DFT results

We ran a calculation of effective masses (r2SCAN on HSE06+D3's structure, without spin-orbit coupling) on Zr₂Zn₅Se₄Cl₁₀ in P2 and found that its splitting between the top two valence bands at the VBM is 0.11 eV, its minimum interband spacing to the next-higher band over near-edge electron states is 0.00 eV, its smallest separation ΔE_min to the next band for near-edge hole states is 0.04 eV, its abs(Ec↑ − Ec↓) is 0.00 eV and its splitting between the spin-up and spin-down valence band maxima is 0.00 eV.